DFT results

DFT-r2SCAN gives orthorhombic F$_{4}$KSc [Cmcm] a ΔE$_{f}$ of -3.9 eV atom⁻¹.